rock-salt TaC (Fm-3m), -2.4% biaxial strain in the (001) plane, other dimensions held | PBE | N(E) within ~0.2 eV of EF: 0.306 states/eV per atom | average Fermi velocity: 9.778 10⁵ m/s | strain energy: 36.28 meV atom⁻¹ | mean in-plane stress σ∥ (positive = tensile): -23.27 GPa
ScC (Fm-3m), on the lattice of NbC | PBE | N(E) within ~0.2 eV of EF: 0.621 states/eV per atom | average Fermi velocity: 6.188 10⁵ m/s